Simulation summary

compound & system & method & remark & lower limit of log10 of the uptake rate on Ru(0001) over that on SiO2 (150 °C) & lower limit of log10 of the uptake rate on Ru(0001) over that on SiO2 (250 °C) & upper limit of log10 of the uptake rate on Ru(0001) over that on SiO2 (150 °C) & upper limit of log10 of the uptake rate on Ru(0001) over that on SiO2 (250 °C) \\
\hline
Ru(0001) (clean) vs. a-SiO$_2$ (4.1 OH nm⁻²) & initial uptake of (1,3-cyclohexadiene)(p-cymene)ruthenium after the inhibitor (dimethylamino)trimethylsilane (100 Pa; a layer with a one-molecule gap in each cell wherever it stays), under 10 Pa of precursor & transition-state theory on r2SCAN+rVV10 (no better than guessing on published processes) & this method missed its lab check on sticking probabilities; first steps on ideal surfaces, not a film's selectivity; one patch of a glass that a learned potential made; the limits are for a further step that takes 1 s or no time; the slab has a lower form; this approach missed its lab check on selectivity; uptake on Ru(0001) may be too high; uptake on SiO2 is rough & 12.5 & 11.4 & 20.3 & 20.3 \\